Simulation summary

Within rev-vdW-DF2, Se substituting for Te (next to 3 Mo) in WMoTe4 [P-6m2] (1 in 16) is found to have an energy of substitution of -0.55 eV.
Neutral O at an interstitial site in cubic Sc3SiC [Pm-3m, no. 221] (40-atom cell) was studied in r2SCAN meta-GGA, where its maximum host-atom displacement equals 0.311 Å.
Within r2SCAN meta-GGA, Cu substituting for Zn in CdZnO2 [I-42d] (1 in 8) (remark: doubtful: the run may have ended in a false, metastable or unconverged electronic or spin state) is found to have a calculated electronic gap between occupied and empty levels of 0.000 eV.
Within HSE06 hybrid DFT, a (11-20)-oriented surface of trigonal BaSrPt2Ga2 [P-3m1, no. 164] (4.4 Å film) is found to have a calculated band gap of 0.00 eV.
Within DFT (PBEsol), a neutral vacant Al site in hexagonal Ca2PtAl3 [P63/mmc, no. 194] (36-atom cell) is found to have an average DOS within approximately ±0.4 eV of the Fermi level of 0.403 states/eV per atom.
tetragonal Ta2Ru3 [I4/mmm, no. 139] was studied in DFT (PBEsol), where its average DOS within approximately ±0.2 eV of the Fermi level equals 0.729 states/eV per atom.
K2YScTe8 [P422] was studied in r2SCAN meta-GGA, where its mean atomic volume equals 33.5 Å3/atom.
Bi substituting for Pb (site 1 of 4) in Pb7Se2Te5 [P-1] (1 in 14) was studied in PET-OMat-S (machine-learned potential), where its energy of substitution equals 0.73 eV.
Within PET-OMAD-S (machine-learned potential), cubic CsRbNbI6 [F-43m, no. 216] is found to have a compression modulus of 13 GPa.
Within PET-MAD-S 1.6+D3(BJ) (machine-learned potential), ScBiSb2S6 [Cm] is found to have a formation energy per atom of -0.79 eV per atom.
A Bi dopant on a Ga site (site 1 of 2) in 2H epsilon-gallium selenide (1 in 16) was studied in HSE06+D3(BJ) (remark: doubtful: it includes the strain energy of another functional's geometry), where its energy of substitution equals 2.46 eV.
A two-dimensional (2D) nanosheet of monoclinic HfTiVSe6 [Cm, no. 8] (2 layers) was studied in HISS, where its maximum local spin moment equals 1.825 Bohr magnetons.
Neutral antisite Ga on the P sublattice (site 2 of 2) in monoclinic Ga4NP2As [Pm, no. 6] (32-atom cell) was studied in HSE06 hybrid DFT, where its calculated largest eigenvalue gap in the neighborhood of the Fermi level equals 0.438 eV and its calculated electronic gap between occupied and empty levels equals 0.438 eV.
Within N12, a (1 1 0)-oriented surface of orthorhombic TaPt [Cmcm, no. 63] (10.8 Å film) is found to have an E_vac − EF of 3.91 eV.
A C dopant on a N site in triclinic Ba8AuN2 [P-1, no. 2] (1 in 6) was studied in HSE06 hybrid DFT, where its energy of substitution equals 3.18 eV.
VIr8 [I4/mmm] was studied in DFT (PBEsol), where its average DOS within approximately ±0.4 eV of the Fermi level equals 0.884 states/eV per atom.
A (11-20)-oriented surface of hexagonal Ru5Rh [P-6m2, no. 187] (8.1 Å film) was studied in r2SCAN meta-GGA, where its calculated band gap equals 0.00 eV.
Within SevenNet-0 (machine-learned potential), orthorhombic BaSr3Sn2O8 [Amm2, no. 38] (remark: doubtful: the cell and its end members may not have kept one structure) is found to have a mixing energy relative to Ba2SnO4 and Sr2SnO4 in the I4/mmm structure of 10.20 meV/atom.
Within HSE06 hybrid DFT, KTaO3 [C2/m] is found to have a calculated largest eigenvalue gap in the neighborhood of the Fermi level of 5.133 eV and a calculated electronic gap between occupied and empty levels of 5.133 eV. When KTaO3 (Pm-3m) is measured, the band gap is 3.5 eV (n-type).
A (1 1 0)-oriented surface of cubic HfAuCuIn [F-43m, no. 216] (4.6 Å film) was studied in HSE06 hybrid DFT, where its average DOS within approximately ±0.2 eV of the Fermi level equals 0.494 states/eV per atom.
Within r²SCAN+D3(BJ), a two-dimensional (2D) nanosheet of monoclinic InSbS3 [C2/m, no. 12] (2 layers) is found to have a calculated Eg^dir of 1.647 eV.
Within r²SCAN+D3(BJ), trigonal Hf2ZrTi2S10 [P-3m1, no. 164] is found to have a cell parameter a of 3.558 Å and a lattice parameter c of 28.94 Å.
Within DFT-LDA, a two-dimensional (2D) nanosheet of TaGaOCl4 is found to have an IP of 7.30 eV.
Within DD-RSH-CAM, neutral antisite Se on the Ge sublattice in triclinic Cs2GeSe4 [P-1, no. 2] (28-atom cell) is found to have a calculated largest eigenvalue gap in the neighborhood of the Fermi level of 2.368 eV and a calculated electronic gap between occupied and empty levels of 2.368 eV.
orthorhombic RuCoRh [Pmm2, no. 25] was studied in DFT (PBEsol), where its magnetization M equals 0.41 Bohr magnetons per atom.
hexagonal WNi2 [P6/mmm, no. 191] was studied in AM05, where its mean atomic volume equals 12.0 Å3/atom.
Within BEEF-vdW, tetragonal Sc4AsSe4 [I4/m, no. 87] is found to have an average DOS within approximately ±0.4 eV of the Fermi level of 0.372 states/eV per atom.
Within HSE06 hybrid DFT, the (110) surface of LiGaO2 [I-42d] (6.3 Å film) is found to have an electron affinity χ of 2.95 eV.
Within r²SCAN+SOC, a Zn dopant on an Al site in rhombohedral Rh3Ga2Al2 [R-3m, no. 166] (1 in 8) is found to have an average DOS within approximately ±0.4 eV of the Fermi level of 0.406 states/eV per atom.
A neutral vacant Ge site (site 3 of 9) in trigonal Sn7Ge9 [P3m1, no. 156] (48-atom cell) was studied in r2SCAN meta-GGA (remark: doubtful: the moment doesn't fit the electron count, so bands are partly filled on this k-mesh), where its total spin moment ms of the cell equals 0.667 Bohr magnetons and its maximum local spin moment equals 0.085 Bohr magnetons.
Within r2SCAN meta-GGA, a Ti dopant on a Sc site in rhombohedral K3ScCl6 [R-3, no. 148] (1 in 4) is found to have an energy of substitution of 2.24 eV.
Within DFT (PBEsol), YNiAu [P21/c] is found to have a mean atomic volume of 18.1 Å3/atom.